DFT results

Crystal  System  Theory  V-I distance (center to ligand) [Å]  Smallest I-V-I angle [degrees]  Largest I-V-I angle [degrees]
gaseous VI3  name: vanadium triiodide  ωB97X-D3(BJ)  2.492  118  121